{"formula": "Ba2SrNb2O8", "sg": "R-3m", "xc": "AM05", "remark": "doubtful: it includes the strain energy of another functional's geometry", "formation energy [eV per atom]": -2.85}
{"formula": "W2MoGe2Si4", "sg": "I4mm", "case": "(110) face, 6.9 Å slab", "xc": "r²SCAN+SOC", "density of states within about 0.2 eV of the Fermi level [states/eV per atom]": 0.682}
{"formula": "Sn2NiF6", "sg": "P-3", "case": "(10-10) face, 5.1 Å slab", "xc": "HSE06", "computed band gap [eV]": 3.55}
{"formula": "PtCuAl", "sg": "F-43m", "case": "(110) face, 10.2 Å slab", "xc": "PBEsol", "work function [eV]": 4.58}
{"formula": "ordered Ba0.5Sr0.5Au2", "sg": "Immm", "case": "(100) face, 7.1 Å slab", "xc": "HSE06", "density of states within about 0.2 eV of the Fermi level [states/eV per atom]": 0.249}
{"formula": "PdZnF6", "sg": "R-3", "case": "(11-20) surface, 12.5 Å film", "xc": "r²SCAN+D3(BJ)", "ionization energy [eV]": 8.93}
{"formula": "PtNi2Cu3Al6", "sg": "Fmm2", "xc": "BEEF-vdW", "density of states within about 0.4 eV of the Fermi level [states/eV per atom]": 0.240}
{"formula": "Mg6ZrO8", "sg": "Fm-3m", "xc": "DD-r²SCANH", "computed widest gap near the Fermi level [eV]": 8.117, "computed gap between filled and empty levels [eV]": 8.117}